Calculations on In₂AlN₃ (P3m1, trigonal) with PBEsol yield a bulk modulus of 152 GPa.
With PBEsol, we obtain for Sc2AlN3 (I4/mmm) (+3% uniaxial strain along [001]) a bulk modulus of 200 GPa.